Computed values

SiO2 on biaxially strained Si0.5Ge0.5(001) (in-plane lattice constant of Si), Si dangling bond (backed by two Si and one Ge, a centre of the Pb family) near the interface, 0.9 Å into the Si0.5Ge0.5 from interface 1, total charge 0, reaction: Si-H → bare Si + H in a nearby bond
functional: HSE06
remark: one path at one site in one model; more than one step, with one saddle converged; the products have a lower arrangement; this method missed its lab check
reverse energy barrier: 0.61 eV

diamond (C), substitutional sulfur paired with substitutional beryllium, charge -1, spin 1/2, about Cs symmetry, nucleus: S with 3 C at 1.70 to 1.78 Å and 1 Be at 1.76 Å, part of the defect and with the most spin
functional: PBEsol on HSE06 geometries
e²Qq/h of ³³S: 25.0 MHz
local spin population from Voronoi analysis: 0.212 electrons